{"compound": "monoclinic RbAlP", "space_group": "#12", "method": "GLLB-SC", "calculated band gap [eV]": 1.67}
{"compound": "orthorhombic BaIrBi2", "space_group": "#63", "method": "HSE", "calculated band gap [eV]": 0.00}